Computed values

rhombohedral scandium sesquitelluride in R-3c | SCAN+rVV10 | mean electron effective mass 0.59 m_e
monoclinic KGeF₂Cl in P2₁/m | vdW-DF-C09 | calculated smallest direct gap 3.765 eV
hexagonal Ca₃CuIn₃Si₂ in P-62m | r²SCAN+D3(BJ) (remark: doubtful: it includes the strain energy of another functional's geometry) | formation energy -0.49 eV/atom
monoclinic Ta₂NbRu₄Co₅ in Pm | MVS | density of states within about 0.4 eV of the Fermi level 1.103 states/eV per atom
Cd4Hg3SeTe6 in P1, As substituting for Te (site 3 of 6), 1 in 12 | DFT-LDA (remark: doubtful: it includes the strain energy of another functional's geometry) | substitution energy 1.15 eV
NiCuAl4 in P-3m1, (10-10) surface, 4.9 Å film | DFT (PBEsol) | surface energy 1.26 J/m2
rhombohedral KTiS₂ in R3m, (11-20) surface, 7.1 Å thin film | DFT-LDA | electron affinity 2.23 eV
trigonal Si₄CGe₃ in P3m1 | MACE-MPA-0 (machine-learned potential) | volume 19.0 Å³/atom
orthorhombic Au₁₂In₃Sb in Fmm2 | DFT (PBEsol) (remark: doubtful: the k-mesh, or the interpolation on it, may be too coarse) | lattice constant a 9.439 Å | lattice constant b 12.07 Å | lattice constant c 10.20 Å
zinc blende indium monophosphide in F-43m, Se substituting for In (Se_{In}), 1/16 substitution | DFT (PBEsol) | net spin moment of the cell 0.926 μB | largest spin moment on one atom 0.173 μB
tetragonal Mn₂FeGa in P4/mmm, neutral Mn antisite on the Ga site (Mn_{Ga}), 32-atom supercell | mBEEF (remark: doubtful) | density of states within about 0.4 eV of the Fermi level 0.703 states/eV per atom | spin polarisation near the Fermi level 14.13 % | net spin moment of the cell 55.13 μB | largest spin moment on one atom 3.238 μB
cubic Ti₂WAl in Fm-3m, (110) surface, 6.7 Å thin film | r2SCAN meta-GGA (remark: doubtful: the average over energy may be far from the value at the Fermi level itself, and can even change the other way) | density of states within about 0.2 eV of the Fermi level 1.023 states/eV per atom